Calculated properties

HSE06 gives K2Na2NpS4 (C2/m) a calculated bandgap of 2.71 eV. HSE06 gives K3Ta3Si2O13 (P-62m, No. 189) a calculated bandgap of 4.61 eV. When K3Ta3Si2O13 (phase not stated) is measured, the band gap is 4.1 eV (powder). HSE06 predicts that SbBO3 (C2/c, No. 15) has a calculated bandgap of 4.76 eV. HSE06 predicts that CsRb2InI4 (P2/m, No. 10) has a calculated bandgap of 3.71 eV. r²SCAN predicts that Rb2KIrO6 (Fm-3m, No. 225) has a calculated bandgap of 0.64 eV. r²SCAN predicts that BaSr2NbO5 (Immm) has a calculated bandgap of 0.00 eV. r²SCAN predicts that Y2AgAu3 (P-3m1, No. 164) has a calculated bandgap of 0.00 eV. r2SCAN+rVV10 gives K2PbPuSe4 (P2/m) a calculated bandgap of 0.28 eV.